Simulation summary

an adlayer of chd on Al-terminated RuAl(100), 1.07 nm² cell, chd: 1,3-cyclohexadiene / r2SCAN+rVV10//rev-vdW-DF2 (remark: not checked against measurements; a forced packing, past saturation) / integral adsorption energy per adsorbate at 3.7 nm⁻² (negative if bound) -0.86 eV
alpha-gallium(III) nitride, Ga-site Sn complexed with a Ga vacancy defect, total magnetic moment 3 μB for q = +1 and 2 μB for q = 0 / DD-r2SCAN (remark: the spin is unsure; from an extrapolated curve; such barriers missed their lab check, and real ones can be far lower) / classical barrier for electron capture at charge state +1 (configuration-coordinate diagram) 1.64 eV / classical hole trapping barrier from configuration-coordinate potential energy curves, defect charge 0 before capture 0.14 eV
a free-standing (001) film of 6 cation layers cut from polar orthorhombic (Pca21) Hf0.5Zr0.5O2, polar axis c, Hf and Zr in alternate planes, in-plane lattice relaxed, with areas as cut, with 1 × (OH⁻ added on the positive face and H⁺ added on the negative face) per 26 Å² cell / HSE06 on r2SCAN+rVV10 geometries (remark: not checked against measurements) / specific surface energy (mean of both faces, relative to the crystal and free H2O at 0 K) 1.17 J m⁻² / formation energy relative to monoclinic P21/c bulk and gas-phase H2O at 0 K 387.9 meV per cation / E(parent bulk) − E(monoclinic P21/c bulk) 67.1 meV per cation
gas-phase dissociative electron attachment e⁻ + InMe2(OAc) → InMe2⁻ + OAc / r2SCAN-D4//ωB97X-D3(BJ) (remark: not checked against measurements) / minimum energy thermochemically required for the reaction at 0 K 3.06 eV
the gas-phase reaction InCl2(NHEt) → InCl2 + NHEt / ωB97M(2)//PBE0-D3(BJ) (remark: not checked against measurements) / BDE at 298 K 267.1 kJ/mol
gas-phase reaction Zr(OMe)4 + HF → ZrF(OMe)3 + MeOH / transition-state theory on PBE0-D3(BJ) (remark: not checked against measurements; the reactants first form a complex; the barrier from the reactants' complex may be much higher) / base-10 logarithm of the per-molecule reaction rate in s⁻¹ at 400 °C and p(co-reactant) = 100 Pa 6.6
amorphous HfO2 surface with an OH density of 6.7 nm⁻², tetrakis(tert-butoxo)hafnium adsorbed on a full inhibitor layer of acetylacetone (enol) (bound by Hacac + OH* → C5H7O2* + H2O; 3.3 per nm²), A = 1.19 nm² per cell / optB88-vdW//r2SCAN+rVV10 (remark: not checked against measurements; crowded by its periodic images; one patch of a glass that a learned potential made) / molecular adsorption energy (negative if bound) -1.46 eV
RhCp(CO)2 adsorbed on Rh(111) precovered with 5.7 CO per nm², in-plane cell area 1.57 nm² / rev-vdW-DF2 / net charge of the adsorbed species by Bader analysis 0.29 e / ΔWF on adsorption -0.98 eV / highest harmonic vibrational frequency of the adsorbate 3177 cm⁻¹